| Formula | Symmetry | System | Functional | Remark | Result |
|---|---|---|---|---|---|
| hydroxylated (101) surface of α-cristobalite SiO2, 4.9 OH nm⁻², all single silanols | - | reaction OH* + aniline → NHPh* + H2O (surface group's replacement), 1.63 nm² surface cell | ωB97M-V//r²SCAN+rVV10 | not checked against measurements | adsorption energy of the reactant before it reacts (negative values mean binding) -0.81 eV; reaction energy from separated reactants to separated products 0.19 eV; reaction energy from separated reactants to separated products, best site found 0.12 eV; reaction energy from separated reactants to adsorbed products, before desorption -0.05 eV; desorption energy of the gas-phase product 0.24 eV |
| wurtzite AlN | - | complex of aluminum-site yttrium and an aluminum monovacancy, M_tot = 2 μ_B at q = +1, M_tot = 3 μ_B at q = 0, metastable state at q = 0 | HSE06 + one-dimensional multiphonon theory | the same atoms are lower as another defect; a lower electronic state was found; from an extrapolated curve; such values missed their lab check badly, and real capture can be far faster | direct MPE hole capture cross section at 300 K (initial charge 0) 2e-24 cm²; direct MPE hole capture cross section at 450 K (initial charge 0) 1.6e-23 cm²; direct multiphonon rate coefficient for hole capture at T = 300 K into the defect with initial charge q = 0 1.9e-17 cm³/s; activation energy of the hole capture cross section near 300 K for charge state 0 0.11 eV |
| Pt5 cluster on Ru(0001) | - | unreacted adsorbed state | r²SCAN+rVV10 | this method missed its lab check; a larger cell may hold a lower, longer shape | energy of the heaped or upright form less the flat-lying form 1.33 eV |
| cubic Cu | Fm-3m, no. 225 | free-standing 1.14 nm thick (110) film, 9 monolayers, 300 K, transport along [001] | RPBE on rescaled r²SCAN geometries | not checked against measurements | G_ball/W (ΔEF = -0.2 eV) 13.2 G₀/nm; G_ball/W (ΔEF = -0.1 eV) 13.3 G₀/nm; G_ball/W (ΔEF = +0.1 eV) 13.6 G₀/nm; G_ball/W (ΔEF = +0.2 eV) 13.8 G₀/nm |
| w-Al0.83Sc0.17N:Lu with Lu at 16.7% of cation sites | - | fully relaxed, single Al32Sc8Lu8N48 SQS, single domain | LDA | not checked against measurements | piezoelectric modulus e33 2.52 C/m²; piezoelectric modulus e31 -0.77 C/m²; piezoelectric modulus e15 -0.30 C/m²; effective e31 of a clamped film -2.44 C/m² |
| clean (110) facet of W | - | full inhibitor layer of pentanenitrile (bound by BuCN → C5H8N* + ½ H2), inhibitor coverage 2.7 nm⁻² (molecules), 1.48 nm² cell | optB88-vdW//r²SCAN+rVV10 | r2SCAN+rVV10 missed its lab check on layers' densities and losses | mean energy of reaction per molecule -2.79 eV; ΔE for re-adding the most weakly bound molecule to the layer -2.46 eV |
| cubic Mo | Im-3m, no. 229 | solute Al on the (110) surface, unreconstructed vicinal (5 4 -1) surface, steps along [1-11], terrace width 11.5 Å, one Al per 8.1 Å of step length, Al substituting for a surface-layer Mo atom in the middle of the terrace | PBEsol | converged only to about 0.04 eV | WF shift vs. the pristine surface 0.01 eV |
| gas-phase reaction Sn(OiPr)2 → SnH(OiPr) + Me2CO | - | - | ωB97M-V//PBE0-D3(BJ) | not checked against measurements; the saddle lies below the separated products | HTS − H_reactants at 298 K, single step 108.3 kJ/mol; ΔG‡ (298 K, 1 bar), one step 110 kJ/mol; ΔG‡ (500 K, 1 bar), one step 111 kJ/mol; ΔG‡ (700 K, 1 bar), one step 110 kJ/mol |